C32H30N4O10 [P-1]; r²SCAN+rVV10; electron occupation of the 2p subshell per carbon atom: 2.7; centroid of the occupied C 2p PDOS (E_VBM = 0): -4.93 eV; electron occupation of the 1s subshell per hydrogen atom: 0.6; centroid of the occupied H 1s PDOS (E_VBM = 0): -5.84 eV; electron occupation of the 2p subshell per oxygen atom: 4.7; centroid of the occupied O 2p PDOS (E_VBM = 0): -3.71 eV
Nd3Tl [Pm-3m]; r2SCAN; electron occupation of the 5d subshell per neodymium atom: 2.2; barycentre of the filled part of the Nd 5d band referenced to the Fermi energy: -1.10 eV; electron occupation of the 6s subshell per thallium atom: 1.3; barycentre of the filled part of the Tl 6s band referenced to the Fermi energy: -6.56 eV; electron occupation of the 6p subshell per thallium atom: 2.4; barycentre of the filled part of the Tl 6p band referenced to the Fermi energy: -1.36 eV